- Pt(111) [Fm-3m]/FeP2(010) [Pnnm], fit 3: r2SCAN+rVV10 (remark: this method failed a lab check: work of separation) W_sep 3.72 J m-2
- monolayer ZrS3 on Sb(01-12): r2SCAN+rVV10 with HSE06 band edges (remark: this method failed a lab check: a barrier's change between two contacts, against spectra) barrier height ΦBn 0.121 eV, barrier height ΦBp 1.90 eV
- interface between Ta3Ba and ZrO2: r2SCAN with HSE06 band edges (remark: a learned potential made the glass; doubtful) barrier height ΦBp 4.32 eV
- ClCu2Te (space group I-42d, No. 122), (112) face: r2SCAN+rVV10 E_surf 0.15 J m-2
- Pnma NdBO3(011) on P42/mnm SnO2(101): r2SCAN+rVV10 with HSE06 band edges (remark: 4f levels left out) VBO (film − the substrate) 0.333 eV, CBO (film − the substrate) 3.90 eV
- GeTe(111) [Fm-3m]/GaAs(111)A [F-43m], fit 4: r2SCAN+rVV10 W_sep 0.926 J m-2, closest atomic contact across the interface 2.46 Å, potential step due to the interface dipole 0.403 eV
- P63/mmc MnSb(10-11) on P63/mmc SrIn2P2(0001), fit 2: r2SCAN+rVV10 (remark: this method failed a lab check: work of separation) W_sep 1.94 J m-2
- RbHgF3(100) [Pm-3m]/GaBO3(10-14) [R-3c]: r2SCAN+rVV10 W_sep 1.29 J m-2, closest atomic contact across the interface 1.88 Å, potential step due to the interface dipole -2.48 eV